| crystal | system | method | remark | result |
|---|---|---|---|---|
| amorphous In-Zn-O with In:Zn = 1:2 | O atom (neighbours Zn at 2.00 Å (which has 4 O), In at 2.13 Å (5 O), In at 2.19 Å (6 O), In at 2.20 Å (5 O)), no defects, quench #4, broadening = 1 eV, energy calibrated to expt. ZnO peak | r2SCAN with a full core hole | not checked against measurements; a learned potential made the glass | peak cross-section of the O K-edge absorption (1st of 3 peaks) 1.17 Mb; peak cross-section of the O K-edge absorption (2nd of 3 peaks) 0.68 Mb; peak cross-section of the O K-edge absorption (3rd of 3 peaks) 0.69 Mb |
| monoclinic zirconium oxide | W_Zr center, charge +1, spin 1/2, about C1 symmetry, nucleus: Zr with 7 O at 2.05 to 2.27 Å, 3.44 Å from the atom with the most spin | r2SCAN on HSE06 geometries | hardly checked against measurements for such a metal; the isotropic part is numerically unsure by about 3 MHz; the isotropic part lacks core polarization; in a test radical the isotropic part was over 25% off the all-electron value | isotropic ⁹¹Zr hyperfine coupling a -15.2 MHz |